Calculated properties

Formula, Symmetry, Case, Theory, Remark, "Lowest-lying phonon scattering resonance frequency, phase-shift derived, sharp or broad [THz]"
ZB gallium monoarsenide, -, "Ta at the Ga position, charge +1, 1 unpaired electron", HSE06 (partly with r²SCAN force constants) + T-matrix, "not checked against measurements; the defect's scattering is probably a little low; a charged defect's resonance can depend on the cell's size; leaves out scattering by the defect's spin or reorientation; from a small supercell, whose images affect the defect strongly; rough, as its distortion may be an artifact of one k-point; the force constants are rough", 1.8
3C-SiC, F-43m, "Ga on Si's site, charge -1", r²SCAN + T-matrix, not checked against measurements; the defect's scattering is probably a little low; a charged defect's resonance can depend on the cell's size, 6.1
cubic boron monoarsenide, -, "Cr at the B position, charge +1, 2 unpaired electrons", HSE06 (partly with r²SCAN force constants) + T-matrix, "not checked against measurements; leaves out scattering by the defect's spin or reorientation; from a small supercell, whose images affect the defect strongly", 2.7